Computed values

- Eu3UO7 (P-1): DFT (r2SCAN) net magnetic moment 1.73 μB/atom
- Sc2Ni3PtGa2 (P3m1): DFT (r2SCAN) colour CIELAB (L*) 76, colour CIELAB (a*) 5, colour CIELAB (b*) 5, colour CIELAB (C*) 7
- SrLa2Pd2 (P4/mbm): DFT (r2SCAN) permittivity at 633 nm (ε1) -1.5, permittivity at 633 nm (ε2) 16
- Y3Ga5SnO14 (P321): DFT (r2SCAN) electron density of states mass 0.39 m_e, effective density of conduction states at 300 K 6.1e+18 per cm³, distance to the next conduction band 1.99 eV, hole mass 6.9 m_e, hole density of states mass 12 m_e, effective density of valence states at 300 K 1e+21 per cm³